Simulation summary

DFT-PBEsol gives Ta2MnPt9 (No. 123) a magnetic moment of 0.41 μB/atom.
hybrid DFT (HSE06) predicts that AgAu3Bi4O8 (No. 44) has a calculated band gap of 2.17 eV.
DFT (LDA) predicts that Pt6PbAl (No. 123) has a density of states within about 0.2 eV of the Fermi level of 0.542 states/eV per atom.
MACE-MPA-0 (machine-learned potential) gives Ti2Co3Ga (R-3m) a volume of 13.0 Å³/atom.
hybrid DFT (HSE06) gives cadmium aluminum oxide (No. 160) a calculated smallest direct gap of 3.800 eV.
PBEsol+SOC predicts that TiMn4Mo5 (No. 123) has a magnetic moment of 0.40 μB/atom.
hybrid DFT (HSE06) predicts that Hf4B2GeZn (No. 187) has a calculated band gap of 0.00 eV.
TM predicts that KGdTe2 (No. 166) has a magnetic moment of 1.75 μB/atom.